Computed values

Compound  Symmetry  Functional  Reflectance (450 nm) [%]  Reflectance (550 nm) [%]  Reflectance (633 nm) [%]  Reflectance (650 nm) [%]
GaIn<sub>2</sub>Pd<sub>4</sub>Ca  R-3m  r2SCAN  42  48  66  69
InNi<sub>5</sub>Sb  P4/mmm  r2SCAN  52  62  67  68
Ba5Au2Zn5  C2/m  r2SCAN  55  56  58  59
Zr4P3S  R-3m  r2SCAN  39  47  57  60
BiPt<sub>5</sub>Mn  P4/mmm  r2SCAN  64  66  65  65
La6MgAl5  Cmmm  r2SCAN  68  58  57  58
NbTi<sub>3</sub>S<sub>8</sub>  R-3m  r²SCAN+rVV10  22  41  45  45
NbTa<sub>14</sub>Hf  Cmmm  r2SCAN  40  35  61  66